Computed values

CsBrF2 [Pnnm], at 4 GPa by r²SCAN -> volume 22 Å³/atom
GaAl2PSb2 [Imm2] by r2SCAN+SOC -> volume 26 Å³/atom